Calculated properties

aqueous-phase rupture of the Si–N linkage in Si(CH₃)(NH₂)₂-NHSiH₃, a cluster mimicking SiCN, by a pair of HF molecules (3 further explicit waters, etchant at 1 mol/L, its parts already together, associative path) was studied in ωB97M-V/SMD//B3LYP-D4 (remark: this method missed its lab check), where its Gibbs energy of the fourth intermediate relative to the separated reactants (adduct, 25 °C) equals -56.4 kJ/mol, its Gibbs energy of the fifth transition state relative to the separated reactants (H transfer, 25 °C) equals -46.3 kJ/mol, its Gibbs energy of the fifth intermediate relative to the separated reactants (adduct, 25 °C) equals -49.3 kJ/mol, its Gibbs energy of the sixth transition state relative to the separated reactants (Si-N breaks, 25 °C) equals -46.2 kJ/mol and its Gibbs energy of the product complex relative to the separated reactants (25 °C) equals -105.6 kJ/mol.
Within hybrid DFT (HSE06), C at the Al position adjacent to Si at the Al position in alpha-Al₂O₃ (R3̄c, No. 167) (charge +1, spin 1/2, about C3 symmetry, nucleus: C with 3 O at 1.39 Å, part of the defect and with the most spin) is found to have a principal ¹³C hyperfine value (smallest in size) of 303 MHz, a principal ¹³C hyperfine value (middle in size) of 303 MHz, a principal ¹³C hyperfine value (largest in size) of 544 MHz and a core-polarization part of the isotropic ¹³C hyperfine coupling of -88.0 MHz.